Q: What does GGA-PBEsol give for the Ni_Ti defect (site 1 of 2) in BaO3Ti [C2221] (substitution level 1/6)?
A: The lattice constant a is 5.656 Å, the cell length b is 9.798 Å, the lattice parameter c is 13.76 Å, the avg. dopant–NN distance (6 neighbors) is 1.923 Å and the change in average atomic volume is -2.380 %.

Q: What does HSE give for Sr2Zn3O5 [Immm]?
A: The theoretical largest E_g near the Fermi energy is 2.009 eV and the theoretical E_LUMO − E_HOMO is 2.009 eV.

Q: What does HSE give for the (10-10) surface of PdNiCu2 [R-3m] (4.5 Å film)?
A: The theoretical band-gap energy is 0.00 eV.

Task: estimate the HSE result for a (110) slab of AlRh2Sc3 [P4/mmm] (d_slab = 9.1 Å) (remark: doubtful: it includes the strain energy of another functional's geometry).
Answer: surface energy σ 1.60 J/m²

Q: What does HSE give for the Br_S defect in 2H-NbS2 [P63/mmc] (Br doping level: 2.78%) (remark: doubtful: the cells may differ in a second way, such as a distortion that only some of them made, so their differences needn't come from the stated change)?
A: The electronic density of states near the Fermi level (within about 0.4 eV) is 0.448 states/eV per atom.

Task: estimate the r²SCAN result for a (11-20) film of Rb2K2BeAs2 (about 8 Å thick (on the ordered crystal's own axes)).
Answer: electron affinity (EA) 2.16 eV

Task: estimate the HISS result for a (010) slab of Al2In4Sr3 [C2/m] (d_slab = 7.3 Å).
Answer: work function Φ 3.60 eV

Task: estimate the HSE result for the (001) surface of Rb4KI5 [I4/mmm] (18.1 Å film).
Answer: electron affinity (EA) 1.45 eV